Simulation summary

When CsCa$_{4}$As$_{3}$ (#123) is calculated with TPSS (remark: doubtful: it includes the strain energy of another functional's geometry), the ΔE$_{f}$ is -0.99 eV/atom.

When Be$_{2}$Zn$_{3}$S$_{2}$Se$_{3}$ (#160) is calculated with HSE06, the ΔE$_{f}$ is -0.90 eV/atom.

When ScCuGa2 (R-3m) is calculated with HSE06 (remark: doubtful: it includes the strain energy of another functional's geometry), the ΔE$_{f}$ is -0.43 eV/atom.

When MoSi2-type Au2Al (I4/mmm) is calculated with HSE06, the ΔE$_{f}$ is -0.33 eV/atom. Experiment gives Au2Al (γ) a formation enthalpy of -0.3617 eV/atom.

When Rb$_{2}$As$_{2}$Cl$_{3}$F$_{5}$ (#1) is calculated with PET-MAD-S 1.6 (machine-learned potential), the ΔE$_{f}$ is -2.11 eV/atom.

When Mo$_{3}$Pd (#223) is calculated with PBEsol, the ΔE$_{f}$ is 0.06 eV/atom.

When CaPdGa$_{2}$Si (#44) is calculated with mBEEF (remark: doubtful: it includes the strain energy of another functional's geometry), the ΔE$_{f}$ is -0.61 eV/atom.

We ran PBEsol on Ti$_{5}$Zn (#123) and found that its ΔE$_{f}$ is -0.05 eV/atom.

When BaPtZn$_{3}$ (#107) is calculated with HSE06, the ΔE$_{f}$ is -0.45 eV/atom.

We ran LDA on KInO2 (Pna21) and found that its ΔE$_{f}$ is -1.77 eV/atom.

We ran AM05 on MgCdZn$_{3}$Se$_{5}$ (#44) and found that its ΔE$_{f}$ is -0.69 eV/atom.

When V5Cu (Cmmm) is calculated with r2SCAN, the ΔE$_{f}$ is 0.07 eV/atom.